Simulation summary

Calculations on GaAl2Sb3 in P3m1 with GLLB-SC yield a computed VBM–CBM gap of 0.80 eV.
Calculations on the (100) surface plane of YVAs₄ in Pmn2₁ (7.1 Å film) with DFT-LDA yield a computed VBM–CBM gap of 0.00 eV.